{"compound": "BaPt2SnSb", "space_group": "P2_1/m", "method": "DFT (r2SCAN)", "average volume per atom [Å³ per atom]": 24.4}
{"compound": "YRuCuGe2", "space_group": "I-4m2", "method": "DFT (r2SCAN)", "magnitude of C_Q(Ge) [MHz]": 32.4, "highest ν_NQR(Ge) [MHz]": 5.28}
{"compound": "ZrCuAuAl", "space_group": "P-6m2", "method": "DFT (r2SCAN)", "intensity reflection coefficient at 450 nm [%]": 50, "intensity reflection coefficient at 550 nm [%]": 50, "intensity reflection coefficient at 633 nm [%]": 49, "intensity reflection coefficient at 650 nm [%]": 48}
{"compound": "ScPt2Au", "space_group": "P4/mmm", "method": "DFT (r2SCAN)", "shear modulus of elasticity [GPa]": 83.6, "E [GPa]": 220, "Poisson coefficient": 0.31, "calculated density [g/cm3]": 16.1, "bulk modulus B [GPa]": 196, "universal anisotropic index": 0.20}
{"compound": "Yb(IO3)3", "space_group": "P2_1/c", "method": "DFT (r2SCAN)", "m*_h (17° off [10−1]) [mₑ]": 7.5, "m*_h,b [mₑ]": 12, "m*_h (19° off [101]) [mₑ]": 17}
{"compound": "Gd2MgCoO6", "space_group": "R-3", "method": "r2SCAN+U", "energy offset ΔE to the next same-spin valence band [eV]": 0.21}
{"compound": "HgAl2Te3S", "space_group": "P1", "method": "r2SCAN+rVV10", "heat of formation [eV atom⁻¹]": -0.57}
{"compound": "Ti2Rh5Ge", "space_group": "Pbam", "method": "DFT (r2SCAN)", "3d-projected electron count per Ti site in the occupied bands": 2.7, "Ti 3d-band center vs. E_F (occupied states) [eV]": -2.85, "4d-projected electron count per Rh site in the occupied bands": 8.3, "Rh 4d-band center vs. E_F (occupied states) [eV]": -3.00, "4s-projected electron count per Ge site in the occupied bands": 1.3, "Ge 4s-band center vs. E_F (occupied states) [eV]": -10.00}
{"compound": "Rb2KU2O7", "space_group": "Cmcm", "method": "r2SCAN+U", "hull distance [meV per atom]": 27, "calculated density [g/cm3]": 6.24}
{"compound": "Tl2CdRuO6", "space_group": "R3", "method": "DFT (r2SCAN)", "DOS at the Fermi level (SOC included) [per eV per atom]": 0.09}
{"compound": "VB3", "space_group": "C2/m", "method": "DFT (r2SCAN)", "color coordinate L*": 77, "CIELAB a*": 0.00, "b* coordinate in CIELAB colour space": 4, "CIELAB chroma": 4}
{"compound": "Hf2TaC2", "space_group": "C2/c", "method": "DFT (r2SCAN)", "bulk modulus [GPa]": 205}
{"compound": "C14H13Cl2NO4", "space_group": "P-1", "method": "hybrid DFT (HSE06)", "theoretical minimum direct band gap [eV]": 5.15, "theoretical SOC-corrected band gap [eV]": 5.15}
{"compound": "L12 WCo3", "method": "DFT (r2SCAN)", "ħω_p (intraband, unscreened) [eV]": 3.52, "lowest plasmon energy ħω_pl [eV]": 10.57, "solar absorptance of an opaque sample [%]": 34, "daylight transmittance of a 10 nm film [%]": 7, "absorptive part ε_2 of the interband dielectric function averaged from 800 to 2500 nm": 43}
{"compound": "Mg2PtZn", "space_group": "Pmmn", "method": "DFT (r2SCAN)", "heat of formation [eV atom⁻¹]": -0.56}
{"compound": "LaSc2Cu4Al", "space_group": "R-3m", "method": "DFT (r2SCAN)", "average volume per atom [Å³ per atom]": 18.6}
{"compound": "K2LiEuCl6", "space_group": "Fm-3m", "method": "r2SCAN+rVV10", "net magnetic moment μ [μB/atom]": 0.60}
{"compound": "Sr2Zn4InAl3", "space_group": "P-4m2", "method": "DFT (r2SCAN)", "3d-projected electron count per Zn site in the occupied bands": 10, "Zn 3d-band center vs. E_F (occupied states) [eV]": -7.45, "5s-projected electron count per In site in the occupied bands": 1.4, "In 5s-band center vs. E_F (occupied states) [eV]": -5.71, "5p-projected electron count per In site in the occupied bands": 2.9, "In 5p-band center vs. E_F (occupied states) [eV]": -2.77}
{"compound": "EuPd2Al3", "space_group": "P6/mmm", "method": "DFT (r2SCAN)", "interband ε_2 at 0.5 eV": 103, "interband ε_2 at 0.75 eV": 56, "interband ε_2 at 1 eV": 41, "interband ε_2 at 1.25 eV": 26, "interband ε_2 at 1.5 eV": 20, "interband ε_2 at 2 eV": 12}
{"compound": "KNa2PuBr6", "space_group": "R3", "method": "r2SCAN+rVV10", "hull distance [meV per atom]": 43, "energy of cohesion [eV atom⁻¹]": 3.45, "calculated density [g/cm3]": 4.08, "spin-orbit-corrected formation energy per atom [eV atom⁻¹]": -1.856}
{"compound": "Na7Ga2P5", "space_group": "P2_1/m", "method": "DFT (r2SCAN)", "V_zz(Ga) [×10²¹ V/m²]": 1.58, "electric field gradient asymmetry η at the gallium nucleus": 0.77, "magnitude of C_Q(Ga) [MHz]": 6.52, "highest ν_NQR(Ga) [MHz]": 3.57}
{"compound": "La10S19", "space_group": "P4_2/n", "method": "DFT (r2SCAN)", "5d-projected electron count per La site in the occupied bands": 1.8, "4f-projected electron count per La site in the occupied bands": 0.2, "occupied La 4f band centre relative to the VBM [eV]": -1.78, "3p-projected electron count per S site in the occupied bands": 4.6, "occupied S 3p band centre relative to the VBM [eV]": -2.47}
{"compound": "YCoC2", "space_group": "Cmcm", "method": "DFT (r2SCAN)", "(ρλ)_max (worst transport axis) [×10⁻¹⁶ Ω m²]": 115}
{"compound": "IrCu3", "space_group": "R-3m", "method": "DFT (r2SCAN)", "interband ε_2 at 0.5 eV": 80, "interband ε_2 at 0.75 eV": 38, "interband ε_2 at 1 eV": 33, "interband ε_2 at 1.25 eV": 25, "interband ε_2 at 1.5 eV": 22, "interband ε_2 at 2 eV": 20}